DFT results

HSE predicts that monoclinic Pt2SOTe2 (Cm) has a density of states within about 0.4 eV of the Fermi level of 0.181 states/eV per atom.